Computed values

Au4AlGe [C2/c] | DFT-r2SCAN | real part of the dielectric constant at a wavelength of 633 nm: -18 | imaginary part of the dielectric function at 633 nm: 21